{"formula": "Ba2La2O2SeS2", "sg": "#12", "xc": "DFT-LDA", "mixing enthalpy with respect to C2/m Ba2La2O2S3 and C2/m Ba2La2O2Se3 [meV per atom]": 19.49}